{"compound": "NaO (10-10)/cubic C (110) interface", "method": "r2SCAN+rVV10", "shortest distance across [Å]": 1.46}